DFT results

formation of SiH2Cl* and Cl* from SiH2Cl2* on the Ni/Si-terminated NiSi(111) slab with PF3 preadsorbed at a surface density of 2.6 nm⁻², lateral cell area: 1.16 nm² | rev-vdW-DF2 (remark: this method missed its lab check on clean surfaces' barriers; the saddle is mainly another motion than the bond's breaking; the clean surface's value is doubtful) | ΔΔE_TS (covered − clean, each vs. gas phase): 0.32 eV
α-cristobalite SiO2(101) surface with 4.9 single silanols/nm², etch step (*NH)SiF(CH3)2 + HF(g) + H2O(g) → *NH2 + H2O(g) + SiF2(CH3)2(g) (HF breaking the last Si-N back bond, with H2O as the proton's relay), 1.63 nm² slab model | r2SCAN+rVV10 | zero-point vibrational energy (ZPVE) correction to the barrier height from the adsorbed state: -0.03 eV | ZPE correction to the transition-state energy relative to the separated reactants: 0.15 eV | zero-point energy correction to the co-adsorption energy of the two reactant molecules: 0.18 eV | ΔZPE of reaction (isolated reactants to isolated products): 0.07 eV
hydroxylated monoclinic HfO2(-111), with 2.3 terminal OH and 2.3 bridging OH per nm², reaction O-H* + Ga(NMe2)3 → O-Ga(NMe2)2* + HNMe2 (first ligand exchange), 1.31 nm² cell | rev-vdW-DF2//r2SCAN+rVV10 (remark: not checked against measurements; the reference surface relaxed to a lower form; the surface rearranged as it relaxed) | adsorption energy before reaction (negative if bound): -2.67 eV | reaction energy with both reactants and products at infinite separation: -2.45 eV | reaction energy ΔE, separated reactants → adsorbed products (before desorption): -3.18 eV | desorption energy of the gas-phase product: 0.73 eV
OH/H-terminated Si(100)-(2×1) (one of each per dimer, all OH on the same side of the dimer row), C atom (in a molecule with no bond to the surface; bonded to N and 2 C; C-N 1.36 Å, C-C 1.39 to 1.41 Å) of intact adsorbed benzotriazole, 0.85 nm⁻² coverage | PBEsol ΔSCF on r2SCAN+rVV10 geometries (remark: not checked against measurements; the surface is metastable, as it has a lower form) | core-level C 1s binding-energy shift (relative to C bonded to N and 2 C in gaseous benzotriazole, 1.36, 1.39 and 1.41 Å from its heavy neighbours): -0.60 eV
the reaction SiI2* → SiI* + I* on Co/Si-terminated CoSi2(110) | harmonic transition-state theory on r2SCAN+rVV10//rev-vdW-DF2 (remark: the same calculation in rev-vdW-DF2 missed its lab check on barriers; an adsorbate has partly split) | log10 of the forward rate constant in s⁻¹ at 200 °C: 10.7 | log10 of the forward rate constant in s⁻¹ at 300 °C: 11.0 | log10 of the forward rate constant in s⁻¹ at 400 °C: 11.2
gaseous Ru(Me-amd)2(NH2)2(CO), Me-amd: N,N'-dimethylacetamidinate | PBE0-D3(BJ)//ωB97X-D3(BJ) (remark: a species has a lower, rearranged form) | singlet–triplet energy difference (triplet minus singlet): 9.8 kJ mol⁻¹
amorphous 2:1:2 indium-gallium-zinc oxide, O atom (bonded to 1 Ga and 2 Zn; 3.20 Å from the defect) at interstitial H (charge -1; as a hydroxyl; nearest metals Zn at 2.3 Å, Zn at 2.4 Å, In at 2.4 Å, Zn at 2.5 Å and Ga at 3.3 Å) | LAK on r2SCAN geometries (remark: such values missed their lab check; a learned potential made the glass; it may ionize in a larger cell; metals trap two of the electrons, and in HSE06 such forms are almost never as stable as charge +1) | C_Q (e²qQ/h) of ¹⁷O: 4.42 MHz
rutile GeO2 [P42/mnm], Fe_i migration, path: the lowest for long-range travel along one line, charge +2 | DFT-HSE06 (remark: a change of spin could lower the barrier; the supercell may bias an open shell's anisotropy; not checked against measurements) | minimum eigenvalue of ΔP_ij = P_ij(saddle) − ⟨P_ij(ground state)⟩, averaged over orientations, P being the elastic dipole tensor (positive for expansion): 2.3 eV | second-largest eigenvalue of the migration dipole tensor P_sad − ⟨P_gs⟩, ground state averaged over its orientations, positive sign for dilation: 6.8 eV | largest eigenvalue of ΔP_ij = P_ij(saddle) − ⟨P_ij(ground state)⟩ averaged over orientations (positive for lattice expansion): 6.8 eV